Q: What does rev-vdW-DF2 give for the band of the rock of GeH3 bonded to Si (mixed with the motion of the slab's own bonds; 4 modes per cell) at the reacting site after the step Ge2H6(g) → GeH3* + GeH3* (at the two atoms of one dimer (bare Si and bare Si)) on otherwise H-covered Si(001)-2×1 (2.4 nm² cell) (remark: the product may have lower forms)?
A: The harmonic wavenumber (intensity-weighted mean) is 455 cm-1.

Task: estimate the r²SCAN+rVV10 result for the band of the bend of OH bonded to Si (the higher in wavenumber of 2 such; one mode per cell) at the reacting site after the step O-H* + SiPh(OMe)3 → O-SiPh(OMe)2* + MeOH on low-cristobalite SiO2(101) (single-silanol coverage: 4.9 nm⁻²) (computational cell 1.6 nm² in area) (remark: such values missed their lab check in r2SCAN+rVV10; the product may have lower forms).
Answer: harmonic wavenumber 1042 cm-1 and harmonic wavenumber with D in place of H 781 cm-1